Computed values

hybrid DFT (HSE06) predicts that La6O12Rh in R-3, No. 148 (remark: without scattering by spins) has an a-axis lattice thermal conductivity at room temperature (BTE, HSE06) of 2.26 W/(m K), a κL along b at room temperature (BTE, HSE06) of 2.26 W/(m K), a lattice part of the thermal conductivity parallel to c at room temperature (Boltzmann transport theory, HSE06 hybrid DFT) of 2.77 W/(m K), a mean lattice contribution to the thermal conductivity at room temperature with all elements monoisotopic (Boltzmann equation, HSE06) of 2.43 W/(m K) and a highest principal lattice thermal conductivity at room temperature from the Peierls–Boltzmann equation with the HSE06 hybrid functional of 2.77 W/(m K).
r2SCAN+rVV10 predicts that the (110) surface plane of NbO4Sr2 in I4/mmm, No. 139 has a work function of 3.09 eV.